trigonal UInCsBr6 (P-31c) | r²SCAN+U | E_hull: 67 meV per atom | crystallographic density Dx: 3.89 g/cm3